Simulation summary

a-InGaZnO (In:Ga:Zn = 4:1:1), O atom (bonded to 3 In and 1 Ga; 2.52 Å from the defect) at interstitial H (charge -1; as a hydroxyl; nearest metals Zn at 2.3 Å, In at 2.6 Å, In at 2.6 Å, Zn at 2.9 Å and In at 3.0 Å)
functional: HSE06 on r²SCAN geometries
remark: such values missed their lab check; a learned potential made the glass; it may ionize in a larger cell; metals trap two of the electrons, and in HSE06 such forms are almost never as stable as charge +1; the sign means little, as η is near 1
C_Q(¹⁷O): 2.80 MHz

amorphous In-Ga-Zn oxide (In:Ga:Zn = 10:1:1), In atom (bonded to 5 O; 3.89 Å from the defect) at an O vacancy with one H 3.6 Å away (charge -1; as H on metal; the missing O was bonded to 3 In and 1 Zn; the metals nearest to the vacant site are In at 1.7 Å, In at 2.0 Å, In at 2.3 Å, In at 3.5 Å and In at 3.9 Å)
functional: LAK on r²SCAN geometries
remark: such values missed their lab check, which had only other elements; a learned potential made the glass; it may ionize in a larger cell; metals trap two of the electrons, and in HSE06 such forms are almost never as stable as charge +1; the sign means little, as η is near 1
QCC C_Q for In-115: 121 MHz

a-InGaZnO (In:Ga:Zn = 3:1:2), O atom (bonded to 4 In; 3.72 Å from the defect) at an O vacancy (charge +2; the missing O was bonded to 1 In, 1 Ga and 1 Zn; nearest metals Zn at 1.8 Å, Ga at 2.0 Å, In at 2.6 Å, In at 3.3 Å and In at 3.4 Å)
functional: LAK on r²SCAN geometries
remark: such values missed their lab check; a learned potential made the glass; the structure isn't a minimum in HSE06
C_Q(¹⁷O): 4.73 MHz

heavily Zn-doped InAlP₂ (P-4m2) with 3.12% substitution on the Al sublattice (3.4×10²⁰ cm⁻³), neutral dopants arranged periodically in an ordered alloy, fixed undoped r2SCAN cell, without spin-orbit interaction
functional: LAK on r²SCAN geometries
remark: not checked against measurements
shift of the valence band maximum on doping, referenced to the host atomic cores: 0.060 eV
Bloch character retained by the valence band edge: 93 %
projection of the VBM state onto Zn: 1.5 %
energy shift of the bottom of the conduction band on doping, with the cores of the host atoms lined up: 0.032 eV
retained spectral weight at the conduction band minimum (CBM): 99 %
Zn character at the bottom of the conduction band: 0.3 %

tetragonal ZrO₂ (P42/nmc) with anion-sublattice substitution of 3.12% N and 3.12% Cl, relaxed lattice, Zr₃₂O₆₀N₂Cl₂ simulation cell
functional: HSE06 on r²SCAN+rVV10 geometries
remark: not checked against measurements; the tetragonal cell is distorted, and is tetragonal only on average
theoretical VBM–CBM gap (counting any defect levels): 5.07 eV

zinc blende ZnSe [F4̄3m], silver incorporated on the zinc sublattice, lowest-energy structure taken separately for each charge
functional: HSE06
remark: not checked against measurements
ΔE^f (q = 0, hydrostatic, ΔV/V0 = -1.5%): 39 meV
ΔE^f (q = 0, hydrostatic, ΔV/V0 = +1.5%): -38 meV
change in defect formation energy at -2% biaxial strain in the (001) plane, most favorable orientation, charge state 0: -17 meV
change in defect formation energy at +2% biaxial strain in the (001) plane, most favorable orientation, charge state 0: -141 meV
ΔE_form (-1% strain, uniaxial stress ∥ [110], q = 0, most stable orientation): -24 meV
ΔE_form (+1% strain, uniaxial stress ∥ [110], q = 0, most stable orientation): -36 meV

a 6-atom Bi cluster on hydroxylated monoclinic HfO2(-111), with 2.3 terminal OH and 2.3 bridging OH per nm², lowest heaped or upright form
functional: r²SCAN+rVV10
r_min(Bi-Bi) within the cluster: 3.00 Å
shortest bond length to surface O: 2.97 Å
cluster net charge from Bader analysis: 0.18 e
Hirshfeld-partitioned net spin moment on the supported cluster: 0.0 μ_B
binding energy of the cluster to the surface, relative to the free cluster in the same frozen geometry (positive if bound): 1.32 eV

Zr(NEtMe)4 adsorbed on bare hexagonal La2O3(0001), molecularly adsorbed at 0.83 per nm²
functional: r²SCAN+rVV10
closest bonding distance of adsorbate N to surface La: 2.83 Å
closest bonding distance of adsorbate Zr to surface O: 2.13 Å
largest Zr-N bond length change, adsorbed minus free molecule: 0.101 Å
largest C-N bond length change, adsorbed minus free molecule: 0.015 Å
largest C-H bond length change, adsorbed minus free molecule: 0.010 Å